Calculated properties

Within transition-state theory on optB88-vdW//r²SCAN+rVV10, the reaction [C4H10O3P]H* + MoO2Cl2 → [C4H10O3P]MoOCl2(OH)* at a full inhibitor layer of butylphosphonic acid (bound by BuPO3H2 → PC4H10O3* + ½ H2; 5.4 per nm²) on clean (110) facet of W (1.48 nm² cell, gas at 10 Pa) (remark: not checked against measurements; the adsorbed precursor is ionized, so this holds only at about one per cell; the product can fall back, so it assumes a further step that takes 1 s; with estimated vibrations) is found to have a log10 of the net turnover frequency in s⁻¹ at 250 °C, neglecting competing reactions of -10.1, a log10 of the net turnover frequency in s⁻¹ at 400 °C, neglecting competing reactions of -11.0 and a log10 of the net turnover frequency in s⁻¹ at 550 °C, neglecting competing reactions of -11.5.
Al(CH3)2Cl_ads → Al(CH3)2_ads + Cl_ads on aluminum-terminated Al3Ta(110) was studied in harmonic transition-state theory on r²SCAN+rVV10//rev-vdW-DF2 (remark: the same calculation in rev-vdW-DF2 missed its lab check on barriers; the saddle is mainly another motion than the bond's breaking), where its log10(k1/s⁻¹), forward step, T = 200 °C equals 6.5, its log10(k1/s⁻¹), forward step, T = 300 °C equals 7.6, its log10(k1/s⁻¹), forward step, T = 400 °C equals 8.4, its base-10 logarithm of the per-site reverse rate constant in s⁻¹ at 300 °C and unit coverages equals 11.5 and its log10 of the fraction of gas-phase collisions with the surface that lead to reaction at 300 °C equals 0.0.
The V_{C}^{0} defect in hexagonal Ti2AlC in P63/mmc, #194 (removed C referred to the pure element) was studied in r2SCAN (remark: not checked against measurements), where its energy of formation equals 3.4 eV.
Within one-shot HSE06 on r²SCAN+rVV10 orbitals and geometries, bulk polar orthorhombic (Pca21) Hf0.5Zr0.5O2 (remark: not checked against measurements) is found to have a relative energy with the bulk monoclinic (P21/c) phase set to zero of 66.1 meV per cation.